Mg2CdOsO6 (R3) by r²SCAN → shortest Os–O bond length 1.91 Å, shortest Mg–O bond length 2.00 Å, shortest Cd–O bond length 2.17 Å
Pd14AgTe (Amm2) by r²SCAN → shortest Pd–Pd distance 2.73 Å, shortest Pd–Ag bond length 2.75 Å, shortest Pd–Te bond length 2.75 Å
Pd2GaSb (P2_1/c) by r²SCAN → shortest Pd–Ga bond length 2.53 Å, shortest Pd–Sb bond length 2.67 Å
C13H13BrN2O5 (P2_1) by r2SCAN+rVV10 → shortest C–Br bond length 1.90 Å